Computed values

With r²SCAN, we obtain for PrMnO4 (space group I41/amd) (remark: 4f moments left out) a net spin moment of 0.0 μ_B/atom.
Calculations on monoclinic O12ScY7 (space group C2/c) with r²SCAN+rVV10 yield a net spin moment of 0.0 μ_B/atom.
Calculations on orthorhombic Cu3O5Sr2 (space group Cmmm) with r²SCAN yield a net spin moment of 0.0 μ_B/atom.
With r²SCAN, we obtain for hexagonal RuV3Zr2 (space group P6_3/mmc) (remark: the magnetic order is undecided) a net spin moment of 0.0 μ_B/atom.
With r²SCAN+rVV10, we obtain for monoclinic AsCl4Rb (space group P2_1/c) a net spin moment of 0.0 μ_B/atom.
With r²SCAN, we obtain for Cu2MnSiTe4 (space group I-42m) a net spin moment of 0.0 μ_B/atom.
Calculations on tetragonal B2CCaRh2 (space group I4/mmm) with r²SCAN yield a net spin moment of 0.0 μ_B/atom.
With r²SCAN, we obtain for orthorhombic AlIrSr2 (space group Amm2) a net spin moment of 0.0 μ_B/atom.
Calculations on tetragonal Cu2V3 (space group I4/mmm) with r²SCAN yield a net spin moment of 0.0 μ_B/atom.
With r²SCAN, we obtain for monoclinic BeIr2Tb2 (space group C2/c) (remark: 4f moments left out) a net spin moment of 0.0 μ_B/atom.
With r²SCAN+rVV10, we obtain for NaCuS2 (space group P21/c) a net spin moment of 0.0 μ_B/atom.
Calculations on orthorhombic BaO4Sm2 (space group Pnma) with r²SCAN (remark: 4f moments left out) yield a net spin moment of 0.0 μ_B/atom.